DFT results

crystal; symmetry; lab value; theory; remark; E_f [eV atom⁻¹]
WTiO4; Cmmm, No. 65; -; PBE; -; -2.42
Sc6FeSb2; P-62m; -; SCAN; -; -0.59
corundum-type Ti2O3; R-3c, No. 167; formation enthalpy = -1520 kJ/mol (α, 298 K); PBEsol; -; -3.03
Cr3S4; C2/m, No. 12; formation enthalpy = -599.2 kJ/mol (brezinaite, 298.15 K); PET-OMat-S (machine-learned potential); not the ground state; -0.68
SnGeSe2; P21/m; -; LDA; doubtful: it includes the strain energy of another functional's geometry; -0.31
ThGe2; I41/amd; -; PBEsol; -; -0.58
Li4AuCuSb2; R3m, No. 160; -; PBEsol; -; -0.49
Mg2HgZnTe4; R3m; -; PET-MAD-S 1.6 (machine-learned potential); -; -0.73